When Mn3C2 (space group R-3c) is calculated with r²SCAN, the elongation of the equilibrium shape is 1.06, the flatness of the equilibrium shape is 1, the share of the equilibrium shape on its main form of face is 41 %, the mean surface energy of the equilibrium shape is 1.88 J/m², the formation energy of a 5 nm particle is 0.135 eV per atom and the sphericity of the equilibrium shape is 0.94.